{"compound": "LaHfNO2", "space_group": "Pmma", "system": "on the lattice of LaTiNO2", "method": "DFT-r2SCAN", "nearest-neighbor distance averaged over all atoms [Å]": 2.075, "mean bond length between the Hf site and its 6 nearest neighbours [Å]": 1.988}
{"compound": "ZnTiCSe", "space_group": "R3m", "system": "on the lattice of ZnTiCS", "method": "DFT-PBE", "nearest-neighbor distance averaged over all atoms [Å]": 2.054, "mean bond length between the Se site and its 4 nearest neighbours [Å]": 2.486}